## NbTi₃Si₃Ge in Pm, neutral vacancy on the Si sublattice (site 2 of 3), 32-atom cell
HSE06 results
DOS within ~0.4 eV of E_F: 0.468 states/eV per atom

## SrLa₂InN in P2/m, Fe incorporated on the In sublattice, 1 in 6
PBEsol results
DOS within ~0.4 eV of E_F: 0.537 states/eV per atom

## Sn₂Mo₂S₇Te in Cm, Nb incorporated on the Mo sublattice, 1 in 6
r2SCAN results
DOS within ~0.4 eV of E_F: 0.368 states/eV per atom

## ordered Hf₀.₅Ti₀.₅Mn₂ in F-43m
optB88-vdW results
DOS within ~0.4 eV of E_F: 1.268 states/eV per atom
spin polarization around the Fermi energy: 24.64 %
maximum local spin moment: 0.815 μ_B

## LiBa5Nb4O15 in R-3m, W substituting for Nb (3-fold site), 1 in 4
LDA results
DOS within ~0.4 eV of E_F: 0.163 states/eV per atom

## Nb₂W₂CN₃ in P3m1, Bi incorporated on the W sublattice (site 1 of 4), 25% Bi
PBEsol results
DOS within ~0.4 eV of E_F: 0.287 states/eV per atom

## ZrCo3B2 in R-3m, Nb substituting for Zr (site 1 of 2), 1 in 6
PBEsol results
DOS within ~0.4 eV of E_F: 0.570 states/eV per atom

## RhPdIn₂ in P4/mmm, neutral C interstitial defect, 32-atom cell
HSEsol results
DOS within ~0.4 eV of E_F: 0.321 states/eV per atom

## Y₈P₃Se₄S in R-3m, neutral vacancy on the Y sublattice (next to 2 P, 1 S and 3 Se), 32-atom cell
HSE12s results
DOS within ~0.4 eV of E_F: 0.283 states/eV per atom

## FeAl₅ in I4/mcm, neutral vacancy on the Al sublattice (2-fold site), 24-atom cell
HISS results
DOS within ~0.4 eV of E_F: 0.305 states/eV per atom
spin polarization around the Fermi energy: -19.50 %
net spin magnetisation per cell: 7.023 μ_B
maximum local spin moment: 2.354 μ_B

## Au₄In₅Sn₃ in Fmm2
LDA results
DOS within ~0.4 eV of E_F: 0.362 states/eV per atom

## Sc₃Te₄ in Pbam, Br incorporated on the Te sublattice (4-fold site), 1 in 16
HSE12 results
DOS within ~0.4 eV of E_F: 0.253 states/eV per atom

## CaPd12 in P6/mmm
PBEsol results
DOS within ~0.4 eV of E_F: 1.392 states/eV per atom
G_Hill: 44.50 GPa
VRH Young's modulus: 122.4 GPa
elastic stiffness c11: 228.9 GPa
elastic stiffness c12: 137.1 GPa
elastic stiffness c13: 120.3 GPa

## Mg₄Pd₂GaAl in P-6m2
AM05 results
remark: doubtful
DOS within ~0.4 eV of E_F: 0.282 states/eV per atom

## RuCoNiAl in I-4m2, neutral B interstitial defect, 32-atom cell
HSE06 results
DOS within ~0.4 eV of E_F: 0.290 states/eV per atom
spin polarization around the Fermi energy: -14.31 %
net spin magnetisation per cell: 30.37 μ_B
maximum local spin moment: 2.240 μ_B

## HfSi₂ in C2/c, Co incorporated on the Si sublattice (next to 4 Hf and 4 Si), 1 in 20
r2SCAN+rVV10 results
DOS within ~0.4 eV of E_F: 0.310 states/eV per atom